When a gold-on-titanium substitution (AuTi) in rocksalt TiN is calculated with r²SCAN (remark: not checked against measurements), the algebraically smallest eigenvalue of P$_{ij}$, the elastic dipole tensor (positive if the crystal expands) is 14.3 eV, the P$_{2}$, elastic dipole tensor eigenvalue with P$_{1}$ ≤ P$_{2}$ ≤ P$_{3}$ (positive for expansion) is 14.3 eV and the largest principal value of the elastic dipole tensor (positive for lattice expansion) is 14.7 eV.

We ran PBE0-D3(BJ)//ωB97X-D3(BJ) on the electron-induced dipolar dissociation of gaseous NbI$_{3}$ into I⁻ and NbI$_{2}$⁺ (remark: not checked against measurements) and found that its E$_{th}$ (thermochemical, 0 K) is 7.63 eV.

When the reaction O(surface) + F2(g) → 2 F(surface) + 1/2 O2(g) on initially bare monoclinic ZrO2(-111), after replacing 1.5 O per nm² by 2 F each (1.33 nm² cell) is calculated with HSE06//r2SCAN+rVV10 (remark: not checked against measurements), the mean energy of reaction for building up this coverage from zero is -5.42 eV.

When the hydrogen interstitial adjacent to the fluorine interstitial (H$_{i}$–F$_{i}$) in baddeleyite-type HfO$_{2}$ (charge +1, spin 1/2, about C1 symmetry, nucleus: O with 3 Hf at 2.07 to 2.16 Å and 1 O at 2.23 Å, 2.23 Å from the atom with the most spin) is calculated with HSE, the principal component of A(¹⁷O) with the smallest absolute value is -19.2 MHz, the intermediate-magnitude principal value of the ¹⁷O hyperfine tensor is -20.2 MHz, the oxygen-17 hyperfine interaction tensor eigenvalue farthest from zero is -123 MHz and the core contribution to the ¹⁷O Fermi contact term is 29.2 MHz.

When an O atom (bonded to 1 In, 1 Ga and 1 Zn; 2.38 Å from the defect) at an O vacancy holding one H (charge -1; as H on metal; the missing O was bonded to 1 In, 1 Ga and 2 Zn; nearest metals Zn at 1.4 Å, Ga at 1.6 Å, Zn at 2.3 Å, In at 2.4 Å and Ga at 3.4 Å) in amorphous indium gallium zinc oxide with an atomic ratio of In:Ga:Zn = 1:3:2 is calculated with HSE06 on r2SCAN geometries (remark: such values missed their lab check; a learned potential made the glass; it may ionize in a larger cell; metals trap two of the electrons, and in HSE06 such forms are almost never as stable as charge +1), the electric quadrupole coupling constant C_Q of the O-17 nucleus is 6.01 MHz.

We ran PBE0-D3(BJ)/SMD//B3LYP-D4 on Si-N bond breaking by acid hydrolysis (H$_{3}$O⁺ in water, Si3N4 cluster model Si(NH$_{2}$)$_{2}$F-NHSiH$_{3}$) (2 additional explicit water molecules, 1 M etchant, associative mechanism) (remark: this method missed its lab check; the change with temperature is unreliable; probably overstates the barrier, as another protonated group would leave first; another path, with a much lower barrier, may be taken instead; ωB97M-V's Si-N barriers are far below those from measured etch rates) and found that its base-10 logarithm of the per-bond Eyring rate in s⁻¹ at 80 °C and an etchant concentration of 1 mol L⁻¹ is 6.5 and its base-10 logarithm of the per-bond Eyring rate in s⁻¹ at 160 °C and an etchant concentration of 1 mol L⁻¹ is 7.4.

When Nb$_{5}$Ge$_{3}$B in P6$_{3}$/mcm (r2SCAN-optimized geometry) is calculated with r2SCAN + spin-orbit coupling + Boltzmann transport with a constant mean free path (remark: the same calculation in r2SCAN missed its lab check; a component's sign depends on the scattering that is assumed), the normal Hall coefficient at 295 K (low field along a, negative for n-type conduction) is -1.44 ×10⁻¹⁰ m³/C, the ordinary part of the weak-field Hall coefficient at 295 K for H//c (R$_{H}$ < 0 if electron-like) is 2.04 ×10⁻¹⁰ m³/C and the low-field ordinary Hall constant at 295 K, averaged over field directions (positive if hole-like) is -0.279 ×10⁻¹⁰ m³/C.

We ran HSE06 ΔSCF on r2SCAN+rVV10 geometries on a surface O atom (bonded to H and 2 Al, and to Ti of the adsorbate; donating 2 H bonds to O; level with the adsorbate-free surface's top heavy atom; one of 3 alike) beside intact adsorbed TiCl4 on hydroxylated α-Al$_{2}$O$_{3}$(0001) surface with 15.3 bridging OH groups per nm² (surface coverage 0.73 nm⁻²) (remark: its lab check passed, but had no case like this) and found that its O 1s core-level binding energy (CLBE, from the surface's pre-adsorption vacuum level, aligned to one measured peak) is 535.93 eV and its O 1s core-level shift with respect to the substrate line is 1.77 eV.